- bismuth indium molybdenum oxide (Bi$_3$InMo$_2$O$_{12}$) (space group C2/c, No. 15), $\mathrm{V_{Bi}}$, Wyck. 4e, frac. coords [0, 0.16, 0.25]: r²SCAN with HSE06 band edges (+2/+1) CTL above the VBM 0.14 eV, (+2/+1) CTL below the CBM 3.82 eV, (+1/0) CTL above the VBM 1.15 eV, (+1/0) CTL below the CBM 2.80 eV